With r2SCAN+rVV10 on rescaled rev-vdW-DF2 geometries, we obtain for one ruthenium atom incorporated in MnP-type RhSi at the rhodium lattice site 3.3 Å below the (011) surface terminated by silicon (axes b < a < c) (remark: the same calculation in rev-vdW-DF2 missed its lab check on pure metals) a substitution energy of Ru for Rh relative to bulk Ru and bulk Rh of 0.60 eV.